First-principles data

crystal & system & method & remark & saddle-point energy (isolated molecule + pristine glass taken as zero) [eV] & ΔE‡ relative to the molecule's lowest minimum beside the bond [eV] \\
\hline
amorphous Si$_{46}$N$_{32}$C$_{26}$H$_{28}$ (SiCN:H, [H] = 21 at.%) & reaction Si-H + H2 → Si-H + H2 of one molecule with one Si-H bond, one site selected for low TS energy, d(Si–H) = 1.49 Å, attacked Si with 1 H, 1 N and 2 C neighbors, leaving H with 1 Si & r²SCAN on r²SCAN+rVV10 geometries & barely checked against measurements; the glass is a bond-switching model; other bonds change too; this glass's gap and easiest reactions may be those of defects; probably about 0.2 eV too low, to judge by coupled cluster on molecules & 2.28 & 2.32 \\
amorphous sp² network of BN & reaction B-N + H2S → B-SH + H-N of one molecule with one B-N bond, averaged over 3 representative bonds & rev-vdW-DF2 on r²SCAN+rVV10 geometries & barely checked against measurements; the glass is a bond-switching model; probably about 0.2 eV too low, to judge by coupled cluster on molecules; at some sites the attacked bond doesn't fully break; at some sites a higher saddle may lie on the way & 1.94 & 2.13 \\